Calculated properties

crystal  symmetry  functional  result
Zr4Ru3Ir  Pmmm, No. 47  DFT (r2SCAN)  color coordinate L* 75; CIELAB a* 3; CIE 1976 b* coordinate 1; chroma (C*ab) 3
RbHSeO4  P212121  DFT (r2SCAN)  a-axis electron effective mass 0.61 m₀; effective electron mass in the c direction 0.68 m₀; electron effective mass along b 0.68 m₀
Ba2LaPdO6  Fm-3m  DFT (r2SCAN)  mean atoms-in-molecules (AIM) basin volume for Ba 23.9 Å3; mean atoms-in-molecules (AIM) basin volume for La 16.8 Å3; mean atoms-in-molecules (AIM) basin volume for Pd 10.2 Å3; mean atoms-in-molecules (AIM) basin volume for O 13.7 Å3
Y6SbS4  Cmcm, No. 63  DFT (r2SCAN)  spectral width of the indefinite-permittivity range 0.00 eV; ⟨ε2^inter⟩ (800–2500 nm) 35